DFT results

Formula & Symmetry & Method & Result \\
\hline
AgTlSbTe$_{3}$ & No. 11 & r²SCAN+rVV10 & electrons per atom (filled shells, Tl 6s) 1.9; band centre from the Fermi level (filled shells, Tl 6s) -4.86 eV; electrons per atom (filled shells, Tl 6p) 1.2; electrons per atom (filled shells, Ag 4d) 9.8; band centre from the Fermi level (filled shells, Ag 4d) -4.14 eV; electrons per atom (filled shells, Sb 5s) 1.8 \\
NiPtHfO6 & P42nm & r²SCAN+U & electrons per atom (filled shells, Ni 3d) 8.1; band centre from the valence band top (filled shells, Ni 3d) -2.95 eV; electrons per atom (filled shells, Pt 5d) 7.2; band centre from the valence band top (filled shells, Pt 5d) -4.95 eV; electrons per atom (filled shells, Hf 5d) 1.6; band centre from the valence band top (filled shells, Hf 5d) -3.82 eV \\
Li$_{2}$Si$_{2}$O$_{5}$ & No. 60 & DFT-r2SCAN & electrons per atom (filled shells, Si 3p) 0.9; band centre from the valence band top (filled shells, Si 3p) -4.39 eV; electrons per atom (filled shells, O 2p) 5.2; band centre from the valence band top (filled shells, O 2p) -2.41 eV \\
Fe3RhIr3 & P63/m & DFT-r2SCAN & electrons per atom (filled shells, Fe 3d) 6.5; band centre from the Fermi level (filled shells, Fe 3d) -3.54 eV; electrons per atom (filled shells, Rh 4d) 8.4; band centre from the Fermi level (filled shells, Rh 4d) -3.08 eV; electrons per atom (filled shells, Ir 5d) 8.0; band centre from the Fermi level (filled shells, Ir 5d) -3.67 eV \\
ThNaCsTe$_{3}$ & No. 11 & r²SCAN+rVV10 & electrons per atom (filled shells, Cs 5p) 6.0; band centre from the valence band top (filled shells, Cs 5p) -8.13 eV; electrons per atom (filled shells, Th 6d) 2.4; electrons per atom (filled shells, Th 5f) 0.6; band centre from the valence band top (filled shells, Th 5f) -0.69 eV; electrons per atom (filled shells, Te 5s) 1.7 \\
ScHf2Cu4Ge4 & Immm & DFT-r2SCAN & electrons per atom (filled shells, Sc 3d) 2.0; band centre from the Fermi level (filled shells, Sc 3d) -2.39 eV; electrons per atom (filled shells, Hf 5d) 3.2; band centre from the Fermi level (filled shells, Hf 5d) -3.20 eV; electrons per atom (filled shells, Cu 3d) 9.7; band centre from the Fermi level (filled shells, Cu 3d) -4.17 eV \\
Sr3Mg2Cu4 & C2/m & DFT-r2SCAN & electrons per atom (filled shells, Cu 3d) 9.9; band centre from the Fermi level (filled shells, Cu 3d) -2.95 eV \\
stibiopalladinite (Pd$_{5}$Sb$_{2}$) & - & DFT-r2SCAN & electrons per atom (filled shells, Pd 4d) 9.4; band centre from the Fermi level (filled shells, Pd 4d) -3.07 eV; electrons per atom (filled shells, Sb 5s) 1.5; band centre from the Fermi level (filled shells, Sb 5s) -10.34 eV; electrons per atom (filled shells, Sb 5p) 3.3; band centre from the Fermi level (filled shells, Sb 5p) -4.48 eV \\
TcK$_{2}$I$_{2}$Br$_{4}$ & No. 12 & r²SCAN+rVV10 & electrons per atom (filled shells, Br 4p) 5.4; band centre from the valence band top (filled shells, Br 4p) -1.84 eV \\
Co$_{3}$CeNa$_{2}$F$_{12}$ & No. 166 & r²SCAN+U & electrons per atom (filled shells, F 2p) 5.6; band centre from the valence band top (filled shells, F 2p) -3.49 eV \\
CuLaAs & No. 194 & DFT-r2SCAN & electrons per atom (filled shells, La 5d) 2.3; band centre from the Fermi level (filled shells, La 5d) -2.34 eV; electrons per atom (filled shells, La 4f) 0.2; band centre from the Fermi level (filled shells, La 4f) -2.33 eV; electrons per atom (filled shells, Cu 3d) 9.7; band centre from the Fermi level (filled shells, Cu 3d) -3.56 eV \\
C$_{12}$H$_{10}$Mn$_{2}$N$_{4}$O$_{10}$ & No. 14 & r²SCAN+rVV10 & electrons per atom (filled shells, Mn 3d) 5.2; band centre from the valence band top (filled shells, Mn 3d) -1.70 eV; electrons per atom (filled shells, C 2p) 2.1; band centre from the valence band top (filled shells, C 2p) -6.69 eV; electrons per atom (filled shells, O 2p) 4.8; band centre from the valence band top (filled shells, O 2p) -5.13 eV \\
InPd$_{5}$Te & No. 123 & DFT-r2SCAN & electrons per atom (filled shells, Pd 4d) 9.3; band centre from the Fermi level (filled shells, Pd 4d) -3.12 eV; electrons per atom (filled shells, In 5s) 1.2; band centre from the Fermi level (filled shells, In 5s) -6.37 eV; electrons per atom (filled shells, In 5p) 1.9; band centre from the Fermi level (filled shells, In 5p) -3.99 eV \\
CeSF & No. 129 & DFT-r2SCAN & electrons per atom (filled shells, F 2p) 5.5; band centre from the valence band top (filled shells, F 2p) -6.77 eV \\
CdPbF$_{4}$ & No. 123 & DFT-r2SCAN & electrons per atom (filled shells, F 2p) 5.7; band centre from the valence band top (filled shells, F 2p) -2.87 eV \\
LiBa$_{4}$CuO$_{10}$C$_{2}$ & No. 121 & DFT-r2SCAN & electrons per atom (filled shells, O 2p) 5.0; band centre from the valence band top (filled shells, O 2p) -2.90 eV \\
Bi$_{3}$RhMn & No. 65 & r²SCAN+rVV10 & electrons per atom (filled shells, Mn 3d) 5.5; band centre from the Fermi level (filled shells, Mn 3d) -3.36 eV; electrons per atom (filled shells, Rh 4d) 8.5; band centre from the Fermi level (filled shells, Rh 4d) -2.81 eV; electrons per atom (filled shells, Bi 6s) 1.9; band centre from the Fermi level (filled shells, Bi 6s) -10.97 eV \\
Ba6RhF & C2/m & r²SCAN+rVV10 & electrons per atom (filled shells, Ba 5p) 6.0; band centre from the Fermi level (filled shells, Ba 5p) -14.43 eV; electrons per atom (filled shells, Rh 4d) 9.0; band centre from the Fermi level (filled shells, Rh 4d) -2.12 eV; electrons per atom (filled shells, F 2p) 5.8; band centre from the Fermi level (filled shells, F 2p) -6.78 eV \\
Zn$_{2}$NiCe & No. 63 & DFT-r2SCAN & electrons per atom (filled shells, Ce 5d) 3.1; band centre from the Fermi level (filled shells, Ce 5d) -2.60 eV; electrons per atom (filled shells, Ce 4f) 1.2; band centre from the Fermi level (filled shells, Ce 4f) -0.64 eV; electrons per atom (filled shells, Ni 3d) 8.9; band centre from the Fermi level (filled shells, Ni 3d) -2.21 eV \\
Au3Ge & Pmm2 & DFT-r2SCAN & electrons per atom (filled shells, Au 5d) 9.7; band centre from the Fermi level (filled shells, Au 5d) -4.51 eV; electrons per atom (filled shells, Ge 4s) 1.8; band centre from the Fermi level (filled shells, Ge 4s) -7.93 eV; electrons per atom (filled shells, Ge 4p) 2.7; band centre from the Fermi level (filled shells, Ge 4p) -4.24 eV \\
Cu$_{2}$Rb$_{2}$Si$_{8}$O$_{19}$ & No. 11 & r²SCAN+U & electrons per atom (filled shells, Rb 4p) 6.0; band centre from the valence band top (filled shells, Rb 4p) -8.76 eV; electrons per atom (filled shells, Cu 3d) 9.2; band centre from the valence band top (filled shells, Cu 3d) -2.93 eV; electrons per atom (filled shells, Si 3p) 0.9; band centre from the valence band top (filled shells, Si 3p) -5.27 eV \\
USm$_{3}$Rb$_{3}$S$_{8}$ & No. 166 & r²SCAN+rVV10 & electrons per atom (filled shells, Rb 4p) 6.0; band centre from the valence band top (filled shells, Rb 4p) -11.21 eV; electrons per atom (filled shells, Sm 5d) 1.8; electrons per atom (filled shells, U 6d) 2.3; electrons per atom (filled shells, U 5f) 2.8; band centre from the valence band top (filled shells, U 5f) -0.73 eV \\
Pt$_{6}$FeTa & No. 123 & DFT-r2SCAN & electrons per atom (filled shells, Ta 5d) 3.8; band centre from the Fermi level (filled shells, Ta 5d) -4.30 eV; electrons per atom (filled shells, Fe 3d) 6.3; band centre from the Fermi level (filled shells, Fe 3d) -4.31 eV; electrons per atom (filled shells, Pt 5d) 9.0; band centre from the Fermi level (filled shells, Pt 5d) -4.00 eV \\
Bi$_{5}$La$_{6}$Se & No. 12 & r²SCAN+rVV10 & electrons per atom (filled shells, La 5d) 2.0; electrons per atom (filled shells, La 4f) 0.2; band centre from the Fermi level (filled shells, La 4f) -1.72 eV; electrons per atom (filled shells, Bi 6s) 1.6; band centre from the Fermi level (filled shells, Bi 6s) -10.69 eV; electrons per atom (filled shells, Bi 6p) 3.7 \\